{"compound": "disordered RuO2 layer on Ru(0001) with 3.8 OH per nm² (a model of ruthenium's native oxide) versus amorphous SiO2 with 4.1 OH per nm²", "system": "initial uptake of dicarbonyl(cyclopentadienyl)(ethyl)ruthenium with no inhibitor, precursor supplied at 10 Pa", "method": "transition-state theory on r2SCAN+rVV10 (no better than guessing on published processes)", "remark": "this method missed its lab check on sticking probabilities; first steps on ideal surfaces, not a film's selectivity; one patch of a glass that a learned potential made; the slab has a lower form; this approach missed its lab check on selectivity; uptake on SiO2 is rough", "log10 of the uptake rate on oxidised Ru over that on SiO2 at 150 °C": 5.1}